Simulation summary

When NaGe2N3 in Cm is calculated with DFT (r2SCAN), the ε_elec from r2SCAN is 4.75.
We ran hybrid DFT (HSE06) on Al(HF2)F2 in P21/c and found that its calculated bandgap is 10.42 eV.